DFT results

the transition state for diffusion of F into the Al-terminated NiAl(100) surface, the most weakly bound atom of an adsorbed layer of 10.6 F atoms/nm² (7 per cell), with the others left on the surface, between its most stable site on the surface and that up to 2.15 Å deep
functional: rev-vdW-DF2
remark: the saddle leads to a state with a displaced host atom
signed vertical distance of F above the clean slab's top atoms: 0.10 Å
distance between F and the closest Al atom: 1.74 Å
nearest-neighbor F–F distance between this atom and the rest of the layer: 2.36 Å
Bader effective charge of F: -0.94 e

interstitially dissolved F in the subsurface region of NiSi(010) terminated by Ni and Si, with b < a < c, 10.4 F/nm² adsorbed layer (6 per cell), its most weakly bound atom at the lowest-energy site at depths up to 2.15 Å, the rest of the layer staying on the surface
functional: rev-vdW-DF2
remark: a whole plane shifted sideways, so it may depend on the slab's size; metastable, as a structure with a displaced host atom lies lower
signed vertical distance of F above the clean slab's top atoms: -2.06 Å
distance between F and the closest Si atom: 1.72 Å
distance between F and the closest Ni atom: 2.13 Å
nearest-neighbor F–F distance between this atom and the rest of the layer: 4.50 Å
Bader effective charge of F: -0.89 e

subsurface interstitial F under the Si-terminated tetragonal WSi2(112) surface, the most weakly bound atom of an adsorbed layer of 4.8 F atoms/nm² (4 per cell), with the others left on the surface, most stable site up to 2.15 Å deep
functional: rev-vdW-DF2
remark: a host atom moved far off its site
signed vertical distance of F above the clean slab's top atoms: -2.08 Å
distance between F and the closest Si atom: 1.78 Å
distance between F and the closest W atom: 2.19 Å
nearest-neighbor F–F distance between this atom and the rest of the layer: 4.55 Å
Bader effective charge of F: -0.91 e

transition state for diffusion of F into the Si/Ti-terminated C54-TiSi2(131) surface, axes a < b < c, the most weakly bound atom of an adsorbed layer of 9.5 F atoms/nm² (7 per cell), with the others left on the surface, between its most stable site up to 2.15 Å deep and that 2.15 to 4.3 Å deep
functional: rev-vdW-DF2
remark: the saddle leads to a state with a displaced host atom
signed vertical distance of F above the clean slab's top atoms: -3.52 Å
distance between F and the closest Si atom: 1.81 Å
distance between F and the closest Ti atom: 2.14 Å
nearest-neighbor F–F distance between this atom and the rest of the layer: 5.33 Å
Bader effective charge of F: -0.97 e

Rh(100) with F at the transition state for inward diffusion, 10.4 fluorine atoms per square nanometre adsorbed (6 per cell), the most weakly bound one between its most stable site up to 2.15 Å deep and its most stable site 2.15 to 4.3 Å deep, the others staying on the surface
functional: rev-vdW-DF2
remark: the saddle leads to a state with a displaced host atom; the saddle leads to a state with another adatom moved
signed vertical distance of F above the clean slab's top atoms: -0.78 Å
distance between F and the closest Rh atom: 2.01 Å
nearest-neighbor F–F distance between this atom and the rest of the layer: 3.78 Å
Bader effective charge of F: -0.63 e

atomic F on the stepped Ir(211) surface, weakest-bound F at 9.6 atoms/nm² (7/cell), most stable site, others still adsorbed
functional: rev-vdW-DF2
signed vertical distance of F above the clean slab's top atoms: 1.17 Å
distance between F and the closest Ir atom: 1.94 Å
nearest-neighbor F–F distance between this atom and the rest of the layer: 2.84 Å
Bader effective charge of F: -0.49 e